Computed values

B2GP-PLYP-D3(BJ)//ωB97X-D3(BJ) gives the gas-phase dissociative ionization e⁻ + AsMe2(NCO) → AsMe2⁺ + NCO + 2 e⁻ (remark: not checked against measurements) a 0 K thermochemical threshold energy of 11.44 eV.

r2SCAN-D4//ωB97X-D3(BJ) predicts that the CuCl⁺ + C2H4 + 2e⁻ channel in electron ionization of gas-phase CuCl(C2H4) (remark: not checked against measurements) has a 0 K thermochemical threshold energy of 11.87 eV.